Simulation summary

HgZn4STe4 (space group R3m), +0.5% uniaxial strain along [1-100] by Stillinger-Weber (force field) (remark: without LO-TO splitting) -> highest phonon wavenumber at q = 0 (without LO–TO splitting) 393 1/cm